Crystal, System, Theory, Remark, Harmonic free energy of adsorption at 10 Pa (200 °C) [eV], Harmonic free energy of adsorption at 10 Pa (300 °C) [eV], Harmonic free energy of adsorption at 10 Pa (400 °C) [eV]
adsorbed cyclo[CH(SiCl₃)CHCHCHCH] on the Si-terminated IrSi(011) surface (axes b < a < c), -, rev-vdW-DF2, this method missed its lab check on binding energies, -0.30, 0.01, 0.32
CH₃CHO adspecies on the Si termination of CoSi₂(111), -, optB88-vdW//rev-vdW-DF2, the same calculation in rev-vdW-DF2 missed its lab check on binding energies, 0.31, 0.59, 0.87
SiCl₃OC(CH₃)(CHC(CH₃)(O)) on the Si-terminated PtSi(011) surface (b < a < c), -, rev-vdW-DF2, "this method missed its lab check on binding energies; a lower, chelated state may have been missed", -1.02, -0.71, -0.41
CH₃CH₂OH(ads) on Mo(110), -, rev-vdW-DF2, this method missed its lab check on binding energies, 0.32, 0.57, 0.81
Al(Me-amd)I2/IrAl(110) (Al/Ir termination), "Me-amd: N,N'-dimethylacetamidinate", optB88-vdW//rev-vdW-DF2, "the same calculation in rev-vdW-DF2 missed its lab check on binding energies; an adsorbate has partly split; some starts fell apart, so it may be short-lived", -0.86, -0.51, -0.16
SiO adspecies on the Si termination of NiSi₂(111), -, optB88-vdW//rev-vdW-DF2, the same calculation in rev-vdW-DF2 missed its lab check on binding energies, -1.29, -1.03, -0.78
SiHI₃ adsorbed on δ-Ni₂Si(100) (b < a < c setting) with Ni termination, -, optB88-vdW//rev-vdW-DF2, "the same calculation in rev-vdW-DF2 missed its lab check on binding energies; some starts fell apart, so it may be short-lived", -1.02, -0.75, -0.49
CpH adsorbed on Al-terminated γ-TiAl(110), -, rev-vdW-DF2, this method missed its lab check on binding energies, 0.61, 0.86, 1.12
SiBr₄ on Si-terminated C54-TiSi₂(111), -, optB88-vdW//rev-vdW-DF2, the same calculation in rev-vdW-DF2 missed its lab check on binding energies, 0.68, 0.93, 1.18
Hdmap adsorbed on Al/Ni-terminated NiAl(110), Hdmap: 1-dimethylamino-2-propanol, optB88-vdW//rev-vdW-DF2, the same calculation in rev-vdW-DF2 missed its lab check on binding energies, 0.13, 0.40, 0.66
CH3CH2CHCH2 adsorbed on Rh(111), -, rev-vdW-DF2, this method missed its lab check on binding energies, -0.11, 0.16, 0.43
AlBr adspecies on the Al termination of Al₃Ti(110), -, rev-vdW-DF2, this method missed its lab check on binding energies, -0.91, -0.68, -0.44
CH₃C(CH₂)NH₂ bound to the (001) face of β-Mo₂N terminated by both molybdenum and nitrogen, -, RPBE//rev-vdW-DF2, the same calculation in rev-vdW-DF2 missed its lab check on binding energies, 0.64, 0.94, 1.23
CH₃NC(CH₃)NCH₂ adspecies on the Al termination of RuAl(100), -, rev-vdW-DF2, this method missed its lab check on binding energies, -1.88, -1.56, -1.25
CH3C(CH2)OH adsorbed on Ru(10-15), -, optB88-vdW//rev-vdW-DF2, the same calculation in rev-vdW-DF2 missed its lab check on binding energies, -0.60, -0.33, -0.06
SiClI3 adsorbed on Si-terminated Mo3Si(110), -, r2SCAN+rVV10//rev-vdW-DF2, "the same calculation in rev-vdW-DF2 missed its lab check on binding energies; some starts fell apart, so it may be short-lived", -0.98, -0.70, -0.44
SiFI₃ adsorbed on CoSi(100) exposing both Co and Si atoms, -, rev-vdW-DF2, this method missed its lab check on binding energies, -1.49, -1.22, -0.96
Al/Sc-terminated Al₃Sc(111) surface with adsorbed Al(CH₃CH(CH₂)CH₃)2Cl, -, optB88-vdW//rev-vdW-DF2, the same calculation in rev-vdW-DF2 missed its lab check on binding energies, -0.54, -0.24, 0.06
AlH₂Cl adsorbate on the aluminum-terminated (001) face of θ-CuAl₂, -, RPBE//rev-vdW-DF2, the same calculation in rev-vdW-DF2 missed its lab check on binding energies, -0.02, 0.24, 0.49
Si-terminated hexagonal MoSi₂(101̄1) with adsorbed HBr, -, r2SCAN+rVV10//rev-vdW-DF2, the same calculation in rev-vdW-DF2 missed its lab check on binding energies, 0.71, 0.91, 1.11
WO2Cl adsorbed on Si-terminated tetragonal WSi2(112), -, r2SCAN+rVV10//rev-vdW-DF2, the same calculation in rev-vdW-DF2 missed its lab check on binding energies, -3.73, -3.43, -3.13
RuCl₄ on the Ru/Si-terminated CsCl-type RuSi(110) surface, -, RPBE//rev-vdW-DF2, the same calculation in rev-vdW-DF2 missed its lab check on binding energies, -0.90, -0.61, -0.33
NH₃ adsorbed on TiN(100) exposing both N and Ti atoms, -, rev-vdW-DF2, this method missed its lab check on binding energies, 0.26, 0.47, 0.68
MoOI₂ adspecies on the Si termination of Mo₅Si₃(110), -, RPBE//rev-vdW-DF2, the same calculation in rev-vdW-DF2 missed its lab check on binding energies, -1.30, -0.97, -0.65